Calculated properties

MgSO₄ [Pmn2₁, #31], neutral O vacancy (VO) (site 1 of 3), 24-atom cell, from the pure elements; PBEsol+D3(BJ) (remark: doubtful: it includes the strain energy of another functional's geometry); formation energy E_f: 2.9 eV
ScPd₂Ni [P4/mmm, #123], neutral Sc vacancy (VSc), 32-atom cell, from the pure elements; DFT-HSE06 (remark: doubtful: it includes the strain energy of another functional's geometry); formation energy E_f: 1.4 eV
Mg₄LaCu [P6̄2m, #189], neutral Mg on the La site (MgLa), 54-atom cell, from the pure elements; r2SCAN+SOC (remark: doubtful: it includes the strain energy of another functional's geometry); formation energy E_f: 1.3 eV
TiNb₂Pt [P4₂/mmc, #131], neutral Nb on the Ti site (NbTi), 32-atom cell, from the pure elements; DFT-HSE06 (remark: doubtful: it includes the strain energy of another functional's geometry); formation energy E_f: 0.3 eV
CaLaNi₄Ge₂ [P6̄m2, #187], neutral Ca on the La site (CaLa), 32-atom cell, from the pure elements; DFT-r2SCAN; formation energy E_f: 0.4 eV
In₄GaAl₂As₇ [R3m, #160], neutral Ga on the In site (GaIn) (site 4 of 4), 42-atom cell, from the pure elements; r2SCAN+D4 (remark: doubtful: it includes the strain energy of another functional's geometry); formation energy E_f: -0.1 eV
LiSb₃O₈ [P2₁/c, #14], neutral O vacancy (VO) (site 1 of 4), 48-atom cell, from the pure elements; DFT-HSE06 (remark: doubtful: it includes the strain energy of another functional's geometry); formation energy E_f: 3.4 eV
Cs₂Pb₂STe₂ [C2/m, #12], neutral Cs vacancy (VCs), 28-atom cell, from the pure elements; DFT (LDA) (remark: doubtful: it includes the strain energy of another functional's geometry); formation energy E_f: 2.8 eV
Sr₂Zn₃SnGe₄ [P4̄m2, #115], neutral Sr on the Zn site (SrZn) (4-fold site), 30-atom cell, from the pure elements; DFT-HSE06 (remark: doubtful: it includes the strain energy of another functional's geometry); formation energy E_f: 0.5 eV
Ir4Zn3Si [I4/mmm], neutral Ir-on-Zn antisite (14-fold site), 32-atom cell, from the pure elements; MACE-MPA-0 (machine-learned potential); formation energy E_f: 1.9 eV
LaCoGeN [P4/nmm, #129], neutral Co vacancy (VCo), 32-atom cell, from the pure elements; DFT-PBEsol; formation energy E_f: 1.6 eV
Mg₂NiAg [P4/mmm, #123], neutral Ag on the Ni site (AgNi), 32-atom cell, from the pure elements; DFT-HSE06 (remark: doubtful: it includes the strain energy of another functional's geometry); formation energy E_f: 0.2 eV